Simulation summary

WCu4 [#166], keeping the WPd4 lattice
functional: EAM (force field)
bulk modulus: 70 GPa

NdSCl [#129]
functional: SevenNet-0 (machine-learned potential)
bulk modulus: 71 GPa

trizinc diarsenide (Zn3As2) [#164]
functional: MACE-MPA-0 (machine-learned potential)
bulk modulus: 66 GPa

ZrPdAl [#74]
functional: PET-MAD-S 1.6 (machine-learned potential)
bulk modulus: 140 GPa

NbCo3Al2 [#123]
functional: MACE-MPA-0 (machine-learned potential)
bulk modulus: 189 GPa

Sr2MgAl7 [P-4m2]
functional: MACE-MPA-0 (machine-learned potential)
bulk modulus: 51 GPa

CdSc2O4 [#227], 4 GPa
functional: CHGNet 0.3.0 (machine-learned potential)
bulk modulus: 150 GPa

BeHg2ZnTe4 [#115]
functional: r²SCAN
bulk modulus: 47 GPa

BaLi2HfSe4 [#121]
functional: GGA-PBEsol
bulk modulus: 34 GPa

Ba2Pt2Pd2P3 [#119]
functional: r²SCAN
bulk modulus: 107 GPa

Y2Pd6In [#164]
functional: HSE06
bulk modulus: 114 GPa

Ag2PdAl3 [#156]
functional: EAM (force field)
remark: doubtful: it relaxed to a cell whose proportions differ from the given one's by over 8%
bulk modulus: 112 GPa

C15 ZrCo2 [Fd-3m]
functional: r²SCAN
bulk modulus: 201 GPa
measured: bulk modulus = 153 GPa

Sc3CoGa3Ge2 [#189]
functional: r²SCAN
bulk modulus: 107 GPa

Ga10N8AsP [#21]
functional: PET-MAD-S 1.6 (machine-learned potential)
bulk modulus: 152 GPa

In2AsP [#74]
functional: PET-OMAD-S (machine-learned potential)
bulk modulus: 69 GPa